r²SCAN+rVV10 predicts that a self-trapped hole (STH) in Ag1 Ga1 Se1 Te1 [Cc] (remark: no self-trapped carrier was found) has a stabilisation energy of the self-trapped state of 0.00 eV. DFT (r2SCAN) predicts that a self-localized electron in Ag1 Sc1 Se2 [P-3m1] (remark: no self-trapped carrier was found) has a stabilisation energy of the self-trapped state of 0.00 eV. DFT (r2SCAN) gives a self-trapped hole (STH) in Al1 Cu1 S4 Zn2 [I-42m] (remark: no self-trapped carrier was found) a stabilisation energy of the self-trapped state of 0.00 eV. DFT (r2SCAN) gives a self-trapped hole in anatase TiO2 [I41/amd] a stabilisation energy of the self-trapped state of 0.35 eV, a level position above the VBM of 1.25 eV, a strain energy of the distorted lattice of 0.90 eV and a hopping barrier of 0.09 eV. r²SCAN+rVV10 gives a self-trapped electron in Cs2NaErCl6 [Fm-3m] a stabilisation energy of the self-trapped state of 0.45 eV, an Ec − Et of 1.18 eV and a strain energy of the distorted lattice of 0.73 eV. r²SCAN+rVV10 predicts that a self-trapped hole (STH) in Ag1 Ba1 La1 S1 Se2 [Cmcm] (remark: no self-trapped carrier was found) has a stabilisation energy of the self-trapped state of 0.00 eV. DFT (r2SCAN) gives a self-trapped hole in La3CuSiS7 [P63] a stabilisation energy of the self-trapped state of 0.19 eV, a level position above the VBM of 0.51 eV, a strain energy of the distorted lattice of 0.32 eV and a hopping barrier of 0.04 eV. r²SCAN+rVV10 predicts that a self-localized electron in Ag1 In3 P2 Se2 [P-4m2] (remark: no self-trapped carrier was found) has a stabilisation energy of the self-trapped state of 0.00 eV. DFT (r2SCAN) predicts that a self-localized electron in Ba3 F10 Hf1 [Cmcm] has a stabilisation energy of the self-trapped state of 1.39 eV, an Ec − Et of 3.00 eV and a strain energy of the distorted lattice of 1.61 eV. DFT (r2SCAN) predicts that a self-localized electron in F5 K1 Li1 Y1 [P2_1/c] has a stabilisation energy of the self-trapped state of 0.84 eV, an Ec − Et of 2.54 eV and a strain energy of the distorted lattice of 1.70 eV. r²SCAN+rVV10 predicts that a self-trapped electron in Sr3SnAs4 [Pnma] (remark: no self-trapped carrier was found) has a stabilisation energy of the self-trapped state of 0.00 eV. DFT (r2SCAN) gives a self-localized electron in CuAu-ordered Ga0.5Al0.5As [P-4m2] (remark: no self-trapped carrier was found) a stabilisation energy of the self-trapped state of 0.00 eV.